formula	system	theory	remark	result
N-for-O substitution in amorphous In-Ga oxide with 3 In to every 1 Ga	threefold O site in the pristine host with Ga at 1.82 Å and In at 2.23 and 2.24 Å, EF = EC, ½N₂ and ½O₂ as references	HSE06 (relaxed in HSE06)	a learned potential made the glass; not checked against measurements, and a related check on crystals missed; one site in one model	formation energy (charge +1) 4.90 eV; formation energy (charge 0) 4.47 eV; formation energy (charge -1) 3.89 eV
an interstitial O2 molecule in amorphous Ga-Zn oxide (Ga:Zn = 5:1)	at a site beside a void where it rests at charge 0 as a triplet O2 molecule, with O bonded to no metal, and O bonded to no metal, Fermi level at the conduction band minimum, against O2 gas	DD-PBE0	a learned potential made the glass; not checked against measurements, and a related check on crystals missed; without dispersion; one site in one model	formation energy (charge 0) 1.03 eV; formation energy (charge -1) -0.57 eV; formation energy (charge -2) -1.68 eV
Al(CH₃)Cl on Al-terminated θ-CuAl₂(001)	-	rev-vdW-DF2	this method missed its lab check	formation energy (against Al(s), CH4(g), HCl(g) and H2(g)) -1.45 eV
CH₂CCH/Mo(110) adsorption system	-	rev-vdW-DF2	this method missed its lab check	formation energy (against CH4(g) and H2(g)) 1.63 eV
interstitial fluorine in amorphous indium gallium zinc oxide (In:Ga:Zn = 10:1:1)	site occupied as fluoride at defect charge -1, In cations 2.16, 2.23 and 2.34 Å from F, electron chemical potential at the CBM, ½F₂ reference state	HSE06 (relaxed in HSE06)	a learned potential made the glass; not checked against measurements; one site in one model	formation energy (charge -1) -2.93 eV
CH₃CH₂CH₂CH surface species on an WSi₂(112) slab (tetragonal, Si-terminated)	-	rev-vdW-DF2	this method missed its lab check	formation energy (against CH4(g) and H2(g)) 2.24 eV
N on O's site in amorphous In-Zn oxide (In:Zn = 1:5)	at an O site originally bonded to Zn at 2.00 Å, Zn at 2.11 Å, In at 2.15 Å, In at 2.21 Å, Fermi level at the conduction band minimum, against ½N2 and ½O2	HISS	a learned potential made the glass; not checked against measurements, and a related check on crystals missed; one site in one model	formation energy (charge +1) 5.57 eV; formation energy (charge -1) 4.04 eV
SiHF* on Si-terminated C54-TiSi₂(111) precovered with 17.6 Si*/nm²	lateral cell area: 1.36 nm²	r2SCAN+rVV10//rev-vdW-DF2	the same calculation in rev-vdW-DF2 missed its lab check on clean surfaces; the surface itself rearranges; the layer rearranges into a lower form than its reference; the layer has a lower arrangement that the search missed; the search may have missed a lower arrangement of the layer	formation energy (against HF(g), SiH4(g) and H2(g)) -2.12 eV; change in adsorption energy from the clean surface (positive if weaker) -0.48 eV